1. monoclinic TlMg2In2Cl7 [C2/m]: r2SCAN + spin-orbit coupling valence-band spin-splitting energy 0.00 meV, linear-in-k valence-band spin-splitting parameter 0.00 eV Å, conduction-band spin splitting Δ_c 0.00 meV, spin-splitting parameter α of the conduction band 0.00 eV Å
2. cubic Cs2SrNpO6 [Fm-3m]: r2SCAN imaginary part of the interband dielectric function at 0.5 eV 4.4, imaginary part of the interband dielectric function at 0.75 eV 0.40, imaginary part of the interband dielectric function at 1 eV 0.00, imaginary part of the interband dielectric function at 1.25 eV 0.00, imaginary part of the interband dielectric function at 1.5 eV 0.09, imaginary part of the interband dielectric function at 2 eV 0.43
3. tetragonal Pt12In3Sn [P4/mmm]: r2SCAN lightness (L*) 85, a* -3, b* (CIELAB color) 5, metric chroma C*_ab 6
4. K2Hg(NO3)2 [C2/m]: r2SCAN electron band mass 2.10 mₑ
5. orthorhombic Ba3Al2SnGe [Imm2]: r2SCAN absorption cross section per particle volume (C_abs/V) for a small sphere immersed in water, 400 to 700 nm 13 μm²/μm³, absorption cross section per particle volume (C_abs/V) for a small sphere immersed in water, 700 to 1350 nm 4.3 μm²/μm³
6. monoclinic La3Pd4Ga2 [C2/m]: r2SCAN average Bader volume per La atom 22.2 Å^3, average Bader volume per Pd atom 24.3 Å^3, average Bader volume per Ga atom 18.2 Å^3
7. orthorhombic BaYCuO3 [Cmcm]: r2SCAN energy offset between the first and second valence bands 0.11 eV
8. dolomite-type CaSn(BO3)2: r2SCAN pressure coefficient of the band gap dE_g/dP 60.3 meV/GPa, computed dE_g/d ln V -7.35 eV, computed slope of the minimum direct gap vs. ln(V/V_0) -6.90 eV, bulk modulus of elasticity 122 GPa